First-principles data

Within r2SCAN, Zr₂MoB₆ (space group P6/mmm, hexagonal) is found to have a ⟨V_Bader⟩(Zr) of 11.4 Å3, a ⟨V_Bader⟩(Mo) of 13.1 Å3 and a ⟨V_Bader⟩(B) of 8.6 Å3.